Computed values

AlEt3 adsorbed on bare monoclinic HfO2(-111) (molecularly adsorbed at 0.76 per nm²) was studied in r2SCAN+rVV10 (remark: not checked against measurements; counts from the monomer, though the vapour can be largely dimers), where its adsorption energy (negative if bound) equals -2.72 eV.
Within ωB97M-V//r2SCAN+rVV10, NbCl5 adsorbed on fluorinated α-Al2O3(0001), with 15.3 bridging F per nm² (coverage 0.73 per nm², intact) (remark: not checked against measurements) is found to have an adsorption energy (negative if bound) of -0.44 eV.
Within optB88-vdW//rev-vdW-DF2, HI adsorbed on the Mo (321) facet (remark: the same calculation in rev-vdW-DF2 missed its lab check) is found to have an adsorption energy E$_{ads}$ (negative = bound) of -0.96 eV.
Within r2SCAN+rVV10, Cr(CO)6 adsorbed on bare anatase TiO2(101) (coverage 0.86 per nm², intact) (remark: not checked against measurements) is found to have an adsorption energy (negative if bound) of -0.87 eV.
AlCl3 adsorbed on α-cristobalite SiO2(101) with 4.9 NH2 per nm² (coverage 0.61 per nm², intact) was studied in RPA@PBEsol//r2SCAN+rVV10 (remark: not checked against measurements; counts from the monomer, though the vapour can be largely dimers; the surface is metastable, as it has a lower form), where its adsorption energy (negative if bound) equals -2.15 eV.
HCl on an initially clean (110) surface of GaP (molecularly adsorbed at 0.80 per nm²) was studied in r2SCAN+rVV10 (remark: this method missed its lab check; at best metastable, as a reacted form is lower in r2SCAN+rVV10), where its adsorption energy (negative if bound) equals -0.36 eV.
MgCp2 adsorbed on fluorinated monoclinic ZrO2(-111), with 18.0 F per nm² (molecularly adsorbed at 0.75 per nm²) was studied in rev-vdW-DF2//r2SCAN+rVV10 (remark: not checked against measurements; partly dissociated, with a bond stretched by over 18%; the surface is metastable, as it has a lower form; a bond of the surface opens), where its adsorption energy (negative if bound) equals -0.74 eV.
Within r2SCAN+rVV10, atomic O adsorbed on a free monolayer of h-BN (areal density of adsorbates: 0.74 nm⁻²) (remark: not checked against measurements) is found to have an adsorption energy (negative if bound) of -1.61 eV and a binding energy relative to ½ O$_2$ (negative = more stable than ½ O$_2$) of 1.22 eV.
Within HSE06-D3//r2SCAN+rVV10, TaF$_5$ adsorbed on Si(111)-(1×1)-H with monolayer H termination of the top Si atoms (molecularly adsorbed at 0.87 per nm²) (remark: not checked against measurements; counts from the monomer, though the vapour can be largely dimers) is found to have an adsorption energy (negative if bound) of -0.54 eV.
SiH(NMe2)3 adsorbed on amorphous InGaZnO4 with 6.9 OH per nm² (molecularly adsorbed at 0.86 per nm²) was studied in rev-vdW-DF2//r2SCAN+rVV10 (remark: not checked against measurements; one small patch, and a learned potential made the glass; the surface is metastable, as it has a lower form; at best metastable, as a reacted form is lower in r2SCAN+rVV10), where its adsorption energy (negative if bound) equals -0.97 eV.
ClF$_3$ on TiN(111) capped by 1 ML O in the N lattice sites of the next layer (molecularly adsorbed at 1.08 per nm²) was studied in rev-vdW-DF2 (remark: not checked against measurements; an idealized termination; at best metastable, as a reacted form is lower in r2SCAN+rVV10), where its adsorption energy (negative if bound) equals -0.32 eV.
SO$_2$ on bare NiSi(010), Miller indices referred to the Pnma cell with b as the short axis (molecularly adsorbed at 0.89 per nm²) was studied in r2SCAN+rVV10 (remark: not checked against measurements; the thin slab distorts; the surface is metastable, as it has a lower form), where its adsorption energy (negative if bound) equals -3.43 eV.
Al(C2H5)2I adsorbed on Al-terminated γ-TiAl(110) was studied in RPBE//rev-vdW-DF2 (remark: the same calculation in rev-vdW-DF2 missed its lab check; some starts fell apart, so it may be short-lived), where its adsorption energy E$_{ads}$ (negative = bound) equals -0.35 eV and its formation energy referenced to solid Al and gas-phase CH$_4$, HI and H$_2$ equals 1.88 eV.
Within rev-vdW-DF2, SiCl$_2$F$_2$ adspecies on the Si termination of NiSi$_2$(111) (remark: this method missed its lab check) is found to have an adsorption energy E$_{ads}$ (negative = bound) of -0.32 eV and an E$_f$ (vs. HF(g), SiH$_4$(g), HCl(g), H$_2$(g)) of -4.45 eV.
HfCl$_4$ on the 2×1 reconstructed Ge(100) surface terminated by one H per dimer atom (molecularly adsorbed at 0.78 per nm²) was studied in r2SCAN+rVV10 (remark: not checked against measurements), where its adsorption energy (negative if bound) equals -0.56 eV.
H$_2$S on clean 4H-SiC(11$\bar{2}$0) (molecularly adsorbed at 0.93 per nm²) was studied in RPBE-D3//r2SCAN+rVV10 (remark: the same calculation in r2SCAN+rVV10 missed its lab check; at best metastable, as a reacted form is lower in r2SCAN+rVV10), where its adsorption energy (negative if bound) equals -1.11 eV.